[the study of doping limits (r2SCAN+rVV10, against HSE06's band edges)] HgZn₂Se₃ (space group Cc, monoclinic): n-type pinning energy below the CBM = -0.10 eV, p-type dopability limit above the valence band edge = -0.30 eV
[the study of doping limits (r2SCAN, against HSE06's band edges)] Ba₂ZnP₂ (space group Ibam, orthorhombic): n-type pinning energy below the CBM = 0.113 eV, p-type dopability limit above the valence band edge = -0.11 eV
[the study of doping limits (r2SCAN, against HSE06's band edges)] La₃AlSe₆ (space group Cmc2₁, orthorhombic): n-type pinning energy below the CBM = -0.03 eV, p-type dopability limit above the valence band edge = 0.26 eV, lower of the n-type and p-type doping limits = -0.03 eV
[the study of doping limits (r2SCAN, against HSE06's band edges)] MgIn2O4 (space group Imma): n-type pinning energy below the CBM = -0.69 eV, p-type dopability limit above the valence band edge = 2.04 eV